Relaxed structures from a DFT study of the etch step (*Si)2(*SiF)SiF + F2(g) → (*Si)2SiF2 + *SiF2 (F2 breaking the Si-Si dimer bond; doped with As; As in place of a subsurface Si, two bonds from the site) on Si(100)-(2×1), with one F on each dimer atom

They can include metastable forms, forms that only their symmetry keeps from distorting, and reference structures, such as a clean host or a free molecule. Many lattices were held, and may come from another functional. Learned potentials proposed many of the starting structures, and made any amorphous part.

A slab (1 As, 10 F, 16 H and 55 Si atoms, net moment 1 μB), relaxed in r2SCAN+rVV10 with the first 32 atoms held:
82
Lattice="10.8715 0 0 0 10.8715 0 0 0 25" pbc="T T F"
H 0.806 0.806 6.004
H 6.24 0.804 6
H 1.912 1.912 6.004
H 7.35 1.914 6
H 3.523 3.523 6.004
H 8.957 3.522 6
H 4.63 4.63 6.004
H 10.068 4.632 6
H 0.804 6.24 6
H 6.241 6.241 6.004
H 1.914 7.35 6
H 7.348 7.348 6.004
H 3.522 8.957 6
H 8.959 8.959 6.004
H 4.632 10.068 6
H 10.066 10.066 6.004
Si 0 0 6.927
Si 5.436 0 6.927
Si 2.718 2.718 6.927
Si 8.154 2.718 6.927
Si 0 5.436 6.927
Si 5.436 5.436 6.927
Si 2.718 8.154 6.927
Si 8.154 8.154 6.927
Si 4.077 1.359 8.286
Si 9.513 1.359 8.286
Si 1.359 4.077 8.286
Si 6.795 4.077 8.286
Si 4.077 6.795 8.286
Si 9.513 6.795 8.286
Si 1.359 9.513 8.286
Si 6.795 9.513 8.286
Si 8.139 0.015 9.642
Si 5.47 2.687 9.637
Si 10.869 2.73 9.637
Si 8.168 5.409 9.637
Si 2.687 5.47 9.637
Si 0.015 8.139 9.641
Si 5.409 8.168 9.637
Si 2.73 10.869 9.637
Si 4.022 4.022 10.874
Si 6.824 6.824 10.925
Si 9.516 9.516 10.927
Si 1.374 1.374 10.955
Si 9.524 4.077 11.021
Si 4.078 9.524 11.021
Si 6.802 1.357 11.065
Si 1.356 6.803 11.066
Si 0.006 0.006 12.251
Si 2.735 2.735 12.297
As 5.401 5.4 12.258
Si 8.162 8.16 12.268
Si 8.198 2.721 12.409
Si 10.85 5.429 12.424
Si 2.722 8.197 12.409
Si 5.43 10.85 12.424
Si 9.573 1.301 13.714
Si 4.01 1.368 13.705
Si 1.369 4.01 13.705
Si 6.832 4.127 13.714
Si 4.129 6.831 13.714
Si 9.475 6.86 13.712
Si 6.862 9.475 13.712
Si 1.302 9.572 13.714
Si 2.202 0.491 14.925
Si 0.492 2.201 14.926
Si 7.674 5.973 14.903
Si 5.973 7.675 14.903
Si 10.367 8.672 14.906
Si 8.673 10.367 14.908
Si 5.561 2.589 14.951
Si 2.59 5.561 14.95
F 6.663 1.52 15.417
F 1.522 6.665 15.415
F 4.993 3.188 16.3
F 3.188 4.992 16.299
F 2.614 0.105 16.425
F 0.106 2.614 16.426
F 8.038 5.523 16.397
F 5.521 8.039 16.397
F 10.658 8.373 16.451
F 8.375 10.657 16.453
